{"formula": "Cd2I6Mn", "sg": "P-31m, No. 162", "xc": "r²SCAN", "magnetisation μ_0M computed with the r²SCAN functional [T]": 0.00}
{"formula": "F5FeRb2", "sg": "P4/mmm, No. 123", "xc": "r²SCAN", "magnetisation μ_0M computed with the r²SCAN functional [T]": 0.00}
{"formula": "Br6MnTc", "sg": "P312, No. 149", "xc": "r²SCAN", "magnetisation μ_0M computed with the r²SCAN functional [T]": 0.00}
{"formula": "CrF6Fe", "sg": "R-3, No. 148", "xc": "r²SCAN", "magnetisation μ_0M computed with the r²SCAN functional [T]": 0.24}
{"formula": "CrF6W", "sg": "C2/m, No. 12", "xc": "r²SCAN", "magnetisation μ_0M computed with the r²SCAN functional [T]": 0.00}
{"formula": "I6Rb2Re", "sg": "Fm-3m, No. 225", "xc": "r²SCAN", "magnetisation μ_0M computed with the r²SCAN functional [T]": 0.00}